Computed values

Rb2MoOCl5 [I4mm] by r2SCAN+U+rVV10 => hole effective mass m_h* in the (001) plane 3.9 mₑ, m_h* along c 4.8 mₑ
BiHgOS [C2] by DFT-r2SCAN => m_h* along b 0.63 mₑ, m_h* at 29° from [101] 5.5 mₑ, m_h* at 11° from [10−1] 8.0 mₑ
cesium cerium holmium selenide Cs2CeHo2Se6 [C2/m, No. 12] by r2SCAN+rVV10 => a-axis hole mass m_h,a 0.82 mₑ, m_h* along b 0.98 mₑ, out-of-plane hole effective mass (⊥ ab) 38 mₑ
Na3Sr2EuBiSb2 [Amm2, No. 38] by r2SCAN+rVV10 => a-axis hole mass m_h,a 3.6 mₑ
ZnSbF7 [Imma, No. 74] by DFT-r2SCAN => a-axis hole mass m_h,a 1.0 mₑ, m_h* along b 3.3 mₑ, m_h* along c 6.7 mₑ
ordered Hg0.8Cd0.2F2 [I4/m, No. 87] by DFT-r2SCAN => hole effective mass m_h* in the (001) plane 9.5 mₑ, m_h* along c 8.4 mₑ
radium lanthanum zinc oxide RaLa2ZnO5 [I4/mcm, No. 140] by DFT-r2SCAN => hole effective mass m_h* in the (001) plane 1.5 mₑ, m_h* along c 1.4 mₑ
C16H14N2O4Pb [C2/c] by r2SCAN+rVV10 => m_h* at 8° from [10−1] 2.2 mₑ, m_h* at 18° from [101] 6.8 mₑ, m_h* along b 32 mₑ